cubic Li3Bi by LDA (VWN) -> electron effective mass 0.36 mₑ
Na2GeO3 (space group Cmc21, #36), (001) biaxial strain, ε = +3% by GLLB-SC -> electron effective mass 0.55 mₑ